First-principles data

r2SCAN-D4/SMD//B3LYP-D4 with no outer waters run on aqueous conversion of [Zn(C6H15NO3)(H2O)2]²⁺ (distorted octahedral, singlet, ligand bound by 3 alcohol OH and 1 amine N, protonated at coordinated alcohol O ×3) to [Zn(C6H15NO3)(H2O)3]²⁺ (octahedral, singlet, ligand bound by 2 alcohol OH and 1 amine N, protonated at alcohol O and coordinated alcohol O ×2), balanced by liquid water; ligand, in any protonation state: triethanolamine (remark: not checked against measurements) finished: Gibbs energy change under standard-state conditions at 25 °C = 4.9 kJ/mol
BEEF-vdW on rev-vdW-DF2 geometries run on bare Ga2O3(010) in its β phase, ordered monolayer of the amine C18H39N (R-NH2 → RNH2*, R = octadecyl), 1.46 molecules per nm², 1 per cell (remark: this kind of calculation missed its lab check; such changes were mostly too negative) finished: work function change upon coating (vacuum level shift, no band bending) = -1.01 eV
rev-vdW-DF2 run on reaction Rh(acac)(CO)2* + O* → Rh(CH3C(O)CHC(CH2)O)(CO)2* + OH* on Rh(100), acac: acetylacetonate (remark: this method puts whole depositions too far uphill) finished: reaction energy at infinite separation of the adsorbed species = -0.17 eV
HSE06 ΔSCF on r2SCAN geometries run on amorphous In-Zn-O with In:Zn = 1:2, O atom (of a hydroxyl; neighbours In at 2.22 Å (which has 6 O), In at 2.26 Å (6 O), Zn at 2.29 Å (5 O); H at 0.973 Å; 0.97 Å from the defect) at interstitial H (charge +1; as a hydroxyl; nearest metals Zn at 2.3 Å, Zn at 2.5 Å, In at 2.7 Å, In at 2.7 Å and In at 2.7 Å) (remark: a learned potential made the glass; without the cell's charged background, about 0.2 eV higher per unit of positive charge) finished: O 1s BE shift vs. mean O BE of the defect-free film = 1.42 eV
HSE06 run on HfSiO4 (I41/amd), B on Si's site next to P on Si's site, in its lowest form at each charge (remark: the pair may not be bound; not checked against measurements) finished: relaxation volume for q = -2, E_F at the VBM = -0.7 Å³, relaxation volume (charge state -2, electron reservoir at the CBM) = -8.6 Å³, change in formation energy per unit tensile biaxial strain in the (001) plane for charge state -2 with the Fermi level at the valence band maximum = 48 meV/%, strain derivative of the defect formation energy for uniaxial stress along [100] (tensile strain positive), charge state -2, E_F at the VBM, minimum over defect orientations = 21 meV/%, max ∂E_form/∂ε for [100] uniaxial stress, tension positive, maximum taken over orientations, charge state q = -2, ε_F = VBM = 25 meV/%
PBEsol ΔSCF on r2SCAN+rVV10 geometries run on clean surface of Al2O3 in the amorphous phase, surface Al atom (bonded to 2 O, and to F and C of the adsorbate; 0.1 Å above the adsorbate-free surface's top heavy atom) beside reacted CF2 (split into CF (on Al and O) and F (on Al)), coverage 0.90 per nm² (remark: its lab check passed, but had no case like this; one small patch, and a learned potential made the glass; its calibration, in a metal, may not carry over; other products may be lower) finished: binding energy E_b of the aluminum 2p3/2 level with respect to the vacuum level of the surface without adsorbates (calibrated to one measured line) = 79.29 eV
PBEsol ΔSCF on r2SCAN+rVV10 geometries run on pristine monoclinic ZrO2(-111), Al atom (bonded to O and 2 C, and to O of the surface) of intact adsorbed AlMe2(OiPr), coverage 0.75 per nm² (remark: its lab check passed, but had no case like this; its calibration, in a metal, may not carry over) finished: binding energy E_b of the aluminum 2p3/2 level with respect to the vacuum level of the surface without adsorbates (calibrated to one measured line) = 78.20 eV
LAK on r2SCAN geometries run on amorphous In-Zn-O with In:Zn = 1:1, O atom (bonded to 3 In and 1 Zn at 1.97 to 2.32 Å), defect-free, quenched sample 6 (remark: such values missed their lab check; a learned potential made the glass) finished: ¹⁷O C_Q = 2.35 MHz
HSE06-D3(BJ)//r2SCAN+rVV10 run on unpassivated GaN(10-10) surface, etch step CF3I(g) → CF3 (on 1 Ga) + I (on 1 Ga), where the CF3 is held only through its F, with no bond from its C to the surface (CF3I breaking its C-I bond), 0.99 nm² cell (remark: not checked against measurements) finished: adsorption energy ΔE_ads of the unreacted species (more negative = more strongly bound) = -1.08 eV
HISS run on α-quartz silica (No. 154), oxygen–zirconium defect pair (O_i–Zr_Si), net spin 1 μB at charge -1 and 0 μB at charge -2, in a metastable form at charge -1 finished: mass-weighted displacement ΔQ between charge states -1 and -2 = 3.52 amu^½ Å, maximum displacement of any atom between the q = -1 and q = -2 geometries = 0.43 angstrom
rev-vdW-DF2//r2SCAN+rVV10 run on amorphous AlOF, ligand transfer F* + AlH(CH3)2 → H* + AlF(CH3)2, which hands H to a top Al atom (originally bonded to 4 F and 2 O), 1.39 nm² cell (remark: not checked against measurements; one site of one small amorphous model; the starting site has a lower form) finished: adsorption energy E_ads prior to reaction, with negative values for exothermic adsorption = -1.68 eV, E(adsorbed products) − E(separated reactants) = -1.44 eV, overall reaction energy for the lowest-energy surface structure found, separated reactants to separated products = -0.02 eV
r2SCAN run on ordered ZnSe0.25S0.75 (No. 215), arsenic substituting for sulfur (As_S), an ordered alloy finished: shortest As–Zn bond length, q = 0 = 2.37 angstrom, off-center distance of the As dopant, charge state 0 = 0.06 angstrom
HSE06 (relaxed in HSE06) + transition-state theory with r2SCAN prefactors run on H interstitial in amorphous In-Ga-Zn-O (In:Ga:Zn = 5:1:3), mean over sites (remark: a learned potential made the glass; not checked against measurements) finished: log10 proton hopping rate [s⁻¹], lowest-E_a jump to a neighboring O, charge +1, 250 °C = 6.6
r2SCAN run on germanium (Ge) (No. 227), Cu dopant on the Ge lattice site at the Shockley partial with 90° between its line and Burgers vector, Burgers vector 1/6⟨112⟩, line along ⟨110⟩, glide plane (111), core structure: glide set, with the single-period reconstruction, one defect per 16.1 Å of line finished: Cu nearest-neighbour distance at the dislocation core (q = -1) = 2.33 angstrom, Löwdin Q(Cu), core site, charge state -1 = 0.78 e, core-centre distance of the minimum-energy site, charge -1 = 1.5 angstrom, excess Voronoi volume, in the undecorated dislocation core, of the lowest-energy site for defect charge -1 = -0.6 %
rev-vdW-DF2 run on unmodified AlN (10-10) surface, ordered monolayer of the amine C18H39N (R-NH2 → RNH2*, R = octadecyl) (remark: not checked against measurements; a small difference, which magnifies errors; at one density or more, protons moved, so the layer isn't quite the equation's product) finished: incremental reaction energy per added molecule (2.59 → 3.24 nm⁻², negative if exothermic) = -3.7 eV, incremental reaction energy per added molecule (3.24 → 4.32 nm⁻², negative if exothermic) = -3.7 eV
r2SCAN with semicore states run on amorphous In-Ga oxide (In:Ga = 1:2), In atom (bonded to 6 O at 2.14 to 2.23 Å), defect-free, quenched sample 5 (remark: such values missed their lab check, which had only other elements; a learned potential made the glass) finished: indium-115 quadrupolar coupling C_Q = -143 MHz
r2SCAN run on amorphous Ga-Zn-O with Ga:Zn = 1:1, Zn atom (bonded to 4 O; 3.42 Å from the defect) at an O vacancy holding two H (charge 0; as two H on metals; the missing O was bonded to 1 Ga and 2 Zn; nearest metals Ga at 1.8 Å, Zn at 2.0 Å, Zn at 2.1 Å, Zn at 2.8 Å and Zn at 3.7 Å) (remark: such values missed their lab check; a learned potential made the glass) finished: C_Q(⁶⁷Zn) = -12.2 MHz, quadrupolar asymmetry parameter η_Q = 0.48
rev-vdW-DF2 run on solid Lu(bipy)(C6H9O2)3 (C6H9O2 has SMILES CCC(=O)C=C(C)[O-]), molecular crystal, space group P21/c, 4 formula units per primitive cell, hypothetical packing copied from the Er analogue finished: average lutetium–oxygen bond length = 2.268 angstrom, average lutetium–nitrogen bond length = 2.515 angstrom, shortest intermolecular oxygen–hydrogen contact distance = 2.26 angstrom, shortest intermolecular carbon–hydrogen contact distance = 2.60 angstrom, shortest intermolecular hydrogen–hydrogen contact distance = 2.08 angstrom
LDA on r2SCAN+rVV10 geometries run on short-circuited Ir(111)/Hf0.5Zr0.5O2(111)/Ir(111) capacitor with the film in the ferroelectric Pca2_1 phase, 6 cation planes thick, ordered alloy, fcc Ir strained to fit the film, abrupt single-domain model, polarization counted from cubic fluorite, with 1/2 O added and 1/2 H added for each outermost cation at its top interface (remark: not checked against measurements) finished: interface-averaged electron Schottky barrier in the up-polarized state minus that in the down-polarized state = 0.11 eV, energy difference between the two polarisation directions (upward minus downward) = -0.31 J/m2
r2SCAN-D4//ωB97X-D3(BJ) run on the gas-phase dissociative electron attachment e⁻ + NiH(dmamp) → Ni(dmamp) + H⁻, dmamp: 1-dimethylamino-2-methyl-2-propoxo (remark: not checked against measurements) finished: minimum energy thermochemically required for the reaction at 0 K = 2.32 eV
ωB97M-V//ωB97X-D3(BJ) run on reactant-side complex (gas-phase oxidative addition, RuH2(PF3)3 + CH3OH → RuH3(CH3O)(PF3)3), singlet (remark: not checked against measurements) finished: relative enthalpy ΔH at 298 K (isolated reactants taken as zero) = -88.7 kJ/mol
PBEsol on r2SCAN geometries run on molybdenum monocarbide (MoC) (No. 187), Fe solute, rich limits set by the pure elements or spontaneous vacancies, ignoring other compounds (remark: the same calculation in r2SCAN missed its lab check; this route is in doubt) finished: equilibrium activation energy for diffusion by the C vacancy mechanism, relative to its most stable site (Mo-rich limit) = 6.34 eV, equilibrium activation energy for diffusion by the C vacancy mechanism, relative to its most stable site (C-rich limit) = 7.69 eV
binary-encounter-Bethe (BEB) theory on Hartree-Fock orbitals with an ωB97M-V threshold run on gaseous Sr(O2CH), name: (formato)strontium (remark: this method missed its lab check) finished: peak electron-impact total ionization cross section (TICS) = 8.85 Å²
LAK on r2SCAN geometries run on amorphous In-Ga-O with In:Ga = 1:5, O atom (bonded to 3 Ga; 2.61 Å from the defect) at interstitial H (charge +1; as a hydroxyl; nearest metals Ga at 2.3 Å, In at 2.6 Å, Ga at 2.7 Å, In at 2.9 Å and In at 2.9 Å) (remark: such values missed their lab check; a learned potential made the glass) finished: ¹⁷O C_Q = 6.36 MHz